| Formula | Functional | Result |
|---|---|---|
| oxygen adsorbed on Cu(111) | RPA (VASP) | O adsorption energy at 1/4 ML coverage -1.66 eV; differential O adsorption energy from 1/4 to 1/2 ML -0.136 eV; differential O adsorption energy from 1/2 to 1 ML 1.21 eV |
| W Σ17(410) boundary (B in interstitial void no. 1) | r²SCAN (our DFT code, on a learned potential's structure) | specific resistance 1.027 fΩ m² |
| O/Ru(0001) after exposure to 30 L of O₂ at 400 K | kinetic Monte Carlo on r²SCAN (our DFT code) | oxygen coverage 0.47 ML |
| Al migration along O-Si⁴⁺-O in a-SiO₂ under -2.5% strain (model A, around site 79, Si-O-Si angles 137° and 138°) | r²SCAN (VASP, on a learned potential's structure) | final-state energy relative to the initial state of the hop 0.406 eV; migration barrier 1.59 eV |
| In_Si at the a-Ti₀.₃₃(Si,Ge)0.67/Si₀.₅Ge₀.₅ contact (sample 3, plane 1, site 2, neighbors: 1 Ti, 3 Ge, 1 Si) | r²SCAN (VASP, relaxed, spin orbit: False) | impurity segregation energy from the bulk -1.12 eV; electron barrier height shift 0.370 eV; volume change on adding the dopant 10.2 Å3 |
| (11-24) grain boundary of ruthenium whose interstitial holes 1 and 2 are both filled by B | r²SCAN (CP2K, on a learned potential's structure) | specific resistance 0.6478 fΩ m² |
| B substituting for Si in plane 3 (site 1, 4 Si neighbors) at the a-Ti₀.₃₃Si₀.₆₇/Si interface, sample 4 | HSE06+SOC | impurity segregation energy from the bulk -0.624 eV; electron barrier height shift 0.791 eV |
| Σ5(310) Mo GB with S_Mo at the loose site in a cell enlarged by a factor of 2 | PET-MAD (a learned potential) | GB segregation energy E_seg per defect -1.55 eV; excess volume ΔV/A 0.619 Å |
| Ga substituting for Si in plane 3 (site 1, 4 Si neighbors) at the a-Zr₀.₅₀Si₀.₅₀/Si interface, sample 3 | a tunnelling model on HSE06+SOC | log₁₀[ρ_c/(Ω cm²)] -9.04 |
| Ru (10-11) GB with C at both interstitial site 2 and the small-volume substitutional site | PET-MAD (a learned potential) | GB segregation energy E_seg per defect -0.119 eV; γ_GB 0.11 J m⁻²; excess volume ΔV/A 0.984 Å |
| Σ17(223) copper grain boundary with sulfur in interstice 2 and the host atoms at both the large-volume site and the small-volume site removed | PET-MAD (a learned potential) | GB segregation energy E_seg per defect -0.767 eV; excess volume ΔV/A 0.762 Å |
| chemisorbed O on 1 ML Pt/Re(0001) strained by +4% | BEEF-vdW (Quantum ESPRESSO, free layers: 2, layers: 4) | O adsorption energy at 1/4 ML coverage -0.942 eV; differential O adsorption energy from 1/4 to 1/2 ML 0.00728 eV; differential O adsorption energy from 1/2 to 1 ML 0.672 eV; ν_⊥(O) at 1/4 ML 452 cm⁻¹ |
| Be migration step along O–Ge_Si–O in a-SiO₂ (Ge for Si⁴⁺, model E, site 141, θ(Si–O–Si) = 164°, 120°) | HSE06 | formation energy referenced to the atom in crystalline Si -1.04 eV; migration barrier 0.937 eV |
| O* on the Au(111)-supported Pt monolayer | HSE06 (VASP) | O adsorption energy at 1/4 ML coverage -1.53 eV; change in surface work function upon adsorption of 1/4 ML 0.018 eV |
| Be hopping along Si⁰-Si²⁺-O at a Si(001)/SiO2 interface, model A (entry 12: Si-Si 2.33 Å, Si-O-Si 138°) at +2.0% strain | HSE06 (VASP, on relaxed structures) | final-state energy relative to the initial state of the hop -1.71 eV; migration barrier 0.404 eV |
| Σ9(114) Cu with O_i at GB site 1 | LDA (CP2K, unrelaxed, minimal basis) | specific resistance 0.4994 fΩ m² |
| (11-23) grain boundary in Ru with S at interstitial site 2 and a vacancy at the expanded site | LDA (CP2K, on a learned potential's structure) | specific resistance 0.8828 fΩ m² |
| S for Ge in the film (site 1, with 3 Ge and 1 Si as neighbours) at a contact of amorphous Ti0.50(Si,Ge)0.50 on Si0.5Ge0.5, sample 17 | PET-MAD (a learned potential, unrelaxed) | impurity segregation energy from the bulk -1.19 eV |
| B hopping along Si⁰-Ge(for Si³⁺)-N(for O) at a Si(110)/SiO2 interface, model A (entry 1: Si-Si 2.33 Å, Si-O-Si 125°) | PET-MAD (a learned potential) | final-state energy relative to the initial state of the hop -2.74 eV; migration barrier 0.401 eV |
| O2 on Al(111), with oxygen at 1/2 ML | PET-MAD (a learned potential) | ΔE‡(O₂ dissociation) 0.00 eV; dissociative adsorption energy of O₂ -12.1 eV |
| reaction in which AlCl inserts into the bond between H₃Ge and chlorine | OrbMol (a learned potential, on PBE0 structures) | complex binding energy 19.44 kJ mol⁻¹; ΔE of reaction -166.78 kJ mol⁻¹ |
| Sb substituting for Si in plane 3 (site 1, 4 Si neighbors) at the a-Ti₀.₅₀Si₀.₅₀/Si interface, sample 17 | HSE06+SOC | impurity segregation energy from the bulk -0.453 eV; electron barrier height shift -0.428 eV |
| F₂(H₃SiO)Si-CF₃ (CF₂ elimination) | OrbMol (a learned potential, on PBE0 structures) | activation energy E_a 1.215 eV; energy of reaction 0.512 eV |
| a-Ti₀.₅₀Si₀.₅₀/Si contact sample #8 with Si-site Se in the film (site #10, neighbors 7 × Ti, 2 × Si) | r²SCAN (VASP, relaxed) | impurity segregation energy from the bulk -1.75 eV; electron barrier height shift -0.0193 eV; volume change on adding the dopant 2.13 Å3 |
| wide sample 8 of the Si/amorphous Ti₀.₅₀Si₀.₅₀ junction with Si replaced by S at site 2 of the film (coordination shell of 5 Ti and 1 Si) | r²SCAN (VASP, relaxed) | impurity segregation energy from the bulk -3.21 eV; electron barrier height shift 0.0115 eV; volume change on adding the dopant 1.95 Å3 |